DFT results

* ordered Zn<sub>0.5</sub>Hg<sub>0.5</sub>Pb<sub>4</sub>Se<sub>4</sub>Te in #38: GFN1-xTB (tight binding) (remark: doubtful: the cell and its end members may not have kept one structure) mixing enthalpy with respect to I4mm HgPb<sub>4</sub>Se<sub>4</sub>Te and I4mm ZnPb<sub>4</sub>Se<sub>4</sub>Te -4.706 meV/atom